Computed values

VNiPt2 (space group P4/mmm) was studied in r²SCAN+rVV10, where its net spin moment equals 0.28 μB/atom.
Within HSE06 hybrid DFT, Ba3NiO4 (space group R-3c) (+2.4% uniaxial strain along [11-20], other dimensions held) is found to have a net spin moment of 0.25 μB/atom.
CrFe2ScN (space group P4/mmm) (on the lattice of MoFe2ScN) was studied in r2SCAN meta-GGA, where its net spin moment equals 0.47 μB/atom.
Fe2Pd4CuPt (space group Cmmm) (at 16 GPa) was studied in DFT (PBEsol), where its net spin moment equals 0.93 μB/atom.
Within HISS, Sr2Mn2OS2F2 (space group I4/mmm) is found to have a net spin moment of 0.00 μB/atom.
Ba2RuInO6 (space group Fm-3m) (+1.5% biaxial strain in the (111) plane) was studied in MGGAC (remark: not the ground state), where its net spin moment equals 0.30 μB/atom.
Within AM05, TiAg2 (space group Cmcm) (remark: not the ground state) is found to have a net spin moment of 0.19 μB/atom.
Within r2SCAN meta-GGA, NiWO4 (space group P2/c) (+3% biaxial strain in the (100) plane, other dimensions held) (remark: not the ground state) is found to have a net spin moment of 0.33 μB/atom.
Within DFT-LDA, KMoCl6 (space group R-3) is found to have a net spin moment of 0.13 μB/atom.
ZrTiFeAl3 (space group R3m) was studied in AM05, where its net spin moment equals 0.23 μB/atom.
Within rSCAN, CrAl3 (space group I4/mmm) is found to have a net spin moment of 0.00 μB/atom.
L12 TiCo3 (+2.4% biaxial strain in the (110) plane) was studied in LAK (remark: doubtful), where its net spin moment equals 0.71 μB/atom.
Within rVV10, Pd4Ni (space group Immm) is found to have a net spin moment of 0.47 μB/atom.
Experiment gives unstrained Mn3Ge (D0_22, I4/mmm) a saturation moment per atom of 0.23 μB (298 K, composition Mn3.4Ge). Within r2SCAN meta-GGA, Cu3Au-type Mn3Ge (+1% biaxial strain in the (001) plane) is found to have a net spin moment of 2.36 μB/atom.
Within r²SCAN+rVV10, MgMnC2O6 (space group R-3) (-1.5% biaxial strain in the (10-10) plane, other dimensions held) is found to have a net spin moment of 0.50 μB/atom.
Experiment gives FeSi (phase not stated) a saturation moment per atom of 0.1 μB (5 K, disordered alloy, per Fe atom, magnetisation measurements). Within DFT (PBEsol), FeSi (space group P63/mmc) is found to have a net spin moment of 0.65 μB/atom.
As measured, unstrained MnNi3 (Cu3Au type, Pm-3m) has a saturation moment per atom of 1.1 μB (0 K, ordered state). Within HISS, Cu3Au-type MnNi3 (+2% uniaxial strain along [001], other dimensions held) (remark: doubtful: the run may have ended in a false, metastable or unconverged electronic or spin state) is found to have a net spin moment of 1.50 μB/atom.
Within sX-LDA, RuAlCl6 (space group R-3m) (remark: not the ground state) is found to have a net spin moment of 0.00 μB/atom.
Within r2SCAN meta-GGA, Sc2ZrCo3 (space group P4/mmm) is found to have a net spin moment of 0.23 μB/atom.
Mo2CoPt5 (space group Amm2) was studied in DFT (PBEsol), where its net spin moment equals 0.08 μB/atom.
Zr2VMn (space group R-3m) was studied in DFT (PBEsol), where its net spin moment equals 0.00 μB/atom.
MnCoB (space group Ima2) was studied in r2SCAN meta-GGA, where its net spin moment equals 1.36 μB/atom.
ErVO4 (space group I41/a) was studied in HSE06 hybrid DFT, where its net spin moment equals 0.50 μB/atom.
Experimentally, unstrained Fe3Si (DO3, Fm-3m) has a saturation moment per atom of 1.2 μB (extrapolated to 0 K). Within LDA (VWN), Fe3Si (space group Fm-3m) (-2.4% uniaxial strain along [001], other dimensions held) is found to have a net spin moment of 1.16 μB/atom.